| formula | space group | functional | real permittivity ε′ at 633 nm | imaginary dielectric function ε2(633 nm) |
|---|---|---|---|---|
| TiTaMnFe | F4̄3m | r2SCAN | 21 | 34 |
| Y₆Pt₂Te₃Se | C2/m | r2SCAN+rVV10 | 6.9 | 4.0 |